First-principles data

SnPt₂BaSb(100) surface (space group P2₁/m) by r²SCAN -> work function 3.76 eV
TbSO₃Cl (space group Pnma) by r2SCAN+rVV10 -> volume 17.6 Å³/atom
Ti₇GeO₁₆ (space group P1) by r2SCANh -> net magnetic moment 0.00 μB/atom
Nb₁₅Mg₃₂SbO₇₂ (space group P3) by r²SCAN -> density 4.43 g/cm³, energy above competing phases 0 meV/atom, cohesive energy 5.95 eV/atom